Computed values

With SCAN, we obtain for cubic Cs2PdF6 (space group Fm-3m) (uniaxial strain ∥ [111]: +2%, transverse dimensions constant) (remark: doubtful) a directional harmonic mean hole mass ⟨1/mh*⟩⁻¹ of 5.602 m0.